First-principles data

hexagonal lanthanum oxide (P-3m1), substitutional Y impurity at the La site paired with a substitutional Zr impurity at the La site, charge 0, spin 1/2, about Cs symmetry, nucleus: La with 7 O at 2.38 to 2.68 Å, 4.0 Å from the atom with the most spin, mean of 2 alike / DD-PBE0 on HSE06 geometries (remark: this charge is never the stable one; the isotropic part lacks core polarization) / isotropic ¹³⁹La hyperfine coupling a 16.6 MHz / axial ¹³⁹La hyperfine coupling b (A∥ = a + 2b) 0.44 MHz